1. Cu6SnWSe8 in F-43m: PBEsol longitudinal sound speed in the polycrystalline material 3.665 km/s, polycrystalline transverse sound velocity 1.851 km/s, Debye temperature ΘD from the average sound velocity 220.7 K
2. TiCoNiAl in F-43m: PET-OMat-S (machine-learned potential) longitudinal sound speed in the polycrystalline material 6.200 km/s, polycrystalline transverse sound velocity 3.060 km/s, Debye temperature ΘD from the average sound velocity 439.6 K
3. cubic Cu₇Ag in Fm3̄m: GFN1-xTB (tight binding) longitudinal sound speed in the polycrystalline material 3.794 km/s, polycrystalline transverse sound velocity 1.724 km/s, Debye temperature ΘD from the average sound velocity 237.0 K
4. cubic Rb₂AuI in Fm3̄m: SevenNet-l3i5 (machine-learned potential) longitudinal sound speed in the polycrystalline material 2.007 km/s, polycrystalline transverse sound velocity 0.909 km/s, Debye temperature ΘD from the average sound velocity 87.76 K
5. monoclinic MgZn₂CdSTe₃ in Pm: PBEsol longitudinal sound speed in the polycrystalline material 3.794 km/s, polycrystalline transverse sound velocity 1.913 km/s, Debye temperature ΘD from the average sound velocity 209.8 K
6. YPdAu4 in F-43m: PET-MAD-S 1.6 (machine-learned potential) longitudinal sound speed in the polycrystalline material 3.580 km/s, polycrystalline transverse sound velocity 1.638 km/s, Debye temperature ΘD from the average sound velocity 205.5 K
7. monoclinic Pt₆Si₃Ge in C2/m: PBEsol longitudinal sound speed in the polycrystalline material 4.525 km/s, polycrystalline transverse sound velocity 2.083 km/s, Debye temperature ΘD from the average sound velocity 282.3 K
8. rhombohedral yttrium trialuminide in R3̄m: PET-OMAD-S (machine-learned potential) longitudinal sound speed in the polycrystalline material 6.564 km/s, polycrystalline transverse sound velocity 4.044 km/s, Debye temperature ΘD from the average sound velocity 499.1 K